| crystal | space group | theory | remark | calculated Eg [eV] | measured |
|---|---|---|---|---|---|
| VO | Pmmn | HSE06 | - | 3.23 | - |
| Bi2O3 | Pnma | r2SCAN+rVV10 | - | 3.05 | Bi2O3 (phase not stated): band gap 2.8 eV (n-type) |
| LiTaWO6 | P42nm | r2SCAN | - | 2.33 | - |
| Ba2CeO4 | Pbam | r2SCAN | - | 2.59 | - |
| As3Ga7O18 | P2/m | HSE06 | - | 2.16 | - |
| O47Sb16SeW8 | P1 | r2SCANh | - | 2.20 | - |
| AlCo2Nd | C2/m | r2SCAN | 4f levels left out | 0.00 | - |
| Cd12HLiTe15Zn3 | R3m | HSEsol | - | 2.02 | - |
| Ga31MoSb16Sn8Te8 | Cm | HSE06 | - | 0.48 | - |
| VPt | P4/mmm | r2SCAN | - | 0.00 | - |
| CdGe15PoSb32Zn15 | P-4 | HSEsol | - | 0.19 | - |
| CaGe2 | P63mc | r2SCAN | - | 0.00 | - |